Calculated properties

* low-density a-InGaZnO4 model with ρ = 4.75 g·cm⁻³, O atom (bonded to 2 Ga and 1 Zn at 1.84 to 1.95 Å), defect-free, quenched sample 6: LAK on r2SCAN geometries (remark: such values missed their lab check; a learned potential made the glass) C_Q(¹⁷O) 4.57 MHz
* reaction BF2(OH)(g) + e⁻ → BF(OH)(g) + F⁻(g): B2GP-PLYP-D3(BJ)//ωB97X-D3(BJ) (remark: not checked against measurements) 0 K thermochemical threshold energy 3.84 eV
* gas-phase reaction TaO(NMe2)3 → Ta(O)H(NMe2)2 + MeN=CH2: PBE0-D3(BJ) (remark: not checked against measurements) one-step activation enthalpy at 298 K 201.5 kJ/mol, molar entropy of activation for one step at 298 K and 1 bar -1 J/(mol K)
* F-terminated amorphous Al2O3 (7.2 F nm⁻²), aniline adsorbed, 1.11 nm² cell, gas at 10 Pa: transition-state theory on ωB97M-V//r2SCAN+rVV10 (remark: not checked against measurements; includes a rearrangement of the surface; one patch of a glass that a learned potential made; the slab has a lower form) log10(equilibrium coverage) of the molecularly adsorbed species at 250 °C, as a fraction of sites and with reactions neglected 0.0
* SiBr2Cl(a) → SiBr2(a) + Cl(a) on the Si-terminated (111) face of TiSi2, Strukturbericht C54: harmonic transition-state theory on r2SCAN+rVV10//rev-vdW-DF2 (remark: the same calculation in rev-vdW-DF2 missed its lab check on barriers) log10 of the rate constant of the forward reaction in s⁻¹ at 200 °C 10.2, log10 of the rate constant of the forward reaction in s⁻¹ at 300 °C 10.6, log10 of the rate constant of the forward reaction in s⁻¹ at 400 °C 10.9, log10 of the site-normalized backward rate constant in s⁻¹ at unit coverages, 300 °C 10.9
* adsorbed S atom on NiAl(110) with mixed Al–Ni termination, 1.4 S atoms/nm², most stable site: rev-vdW-DF2 maximum atomic displacement d_max in the host 0.22 Å, host-lattice strain energy 0.21 eV
* porous low-k organosilicate glass (SiCOH) with two methyl groups per three Si atoms (simulated as Si27C18O45H54), reaction Si-CH3 + NH3 → Si-NH2 + CH4 of one molecule with one Si-CH3 bond, at one 1.83 Å bond picked as typical, with the attacked Si bonded to 3 O and 1 C, and the leaving C to 3 H and 1 Si at angles of 110°, 110° and 112° to the bond, in the product: r2SCAN+rVV10 (remark: the glass is a bond-switching model) q_Bader(attacked Si) 3.24 e, AIM charge on the nitrogen atom from the reactant molecule -1.65 e
* 4H-SiC, P_Si–C_i center, 4H polytype, charge +1, spin 1, on the hexagonal site of Si, about Cs symmetry, nucleus: C with 4 Si at 1.84 to 1.90 Å, 3.67 Å from the atom with the most spin, mean of 2 alike: HSE06 A_iso(¹³C) 13.8 MHz, ¹³C anisotropic hyperfine parameter b (A∥ = a + 2b) 1.68 MHz, net unpaired spin inside the atomic Voronoi polyhedron 0.033 electrons, atomic s spin population ρ_s (PAW sphere) 0.004 electrons, integrated p spin density inside the atomic PAW sphere 0.015 electrons
* 1 ML pseudomorphic Ru/Ta(110): PBEsol (remark: the clean slab's structure differs between functionals; the added element's arrangement is assumed) mean d-band energy of surface-layer Ru relative to the Fermi energy -1.21 eV
* Ta4N3 (I4/mmm, no. 139), migration of the Al_Ta–v_Ta pair, an ordered alloy, rich limits set by the pure elements or spontaneous vacancies, ignoring other compounds: optB86b-vdW on r2SCAN geometries (remark: the same calculation in r2SCAN missed its lab check; diffusion in real samples may be far faster) E_a for diffusion, equilibrium c_v, Ta-rich 4.41 eV, E_a for diffusion, equilibrium c_v, N-rich 3.62 eV
* ZnSe, Sn_Se defect: DD-RSH-CAM (+4/+3) level relative to the valence band maximum 0.70 eV, (+4/+3) level's depth below the conduction band minimum 2.39 eV, (+3/+1) level relative to the valence band maximum 0.81 eV, (+3/+1) level's depth below the conduction band minimum 2.27 eV, (+1/0) level relative to the valence band maximum 1.34 eV, (+1/0) level's depth below the conduction band minimum 1.74 eV
* HfN (Fm-3m, no. 225), in shear on (001) along [110], other stresses relaxed: r²SCAN strain perpendicular to the slip plane at a shear strain of 1.4% 0.0 %, strain perpendicular to the slip plane at a shear strain of 3.5% 0.0 %, strain perpendicular to the slip plane at a shear strain of 7% 0.1 %, strain perpendicular to the slip plane at a shear strain of 10.5% 0.2 %, strain perpendicular to the slip plane at a shear strain of 14% 0.5 %, strain perpendicular to the slip plane at a shear strain of 17.5% 0.9 %